Calculated properties

intermetallic SrCaAuZn(010) (Amm2), film 4.3 angstroms in thickness
functional: DFT-PBEsol
surface formation energy: 0.65 J m⁻²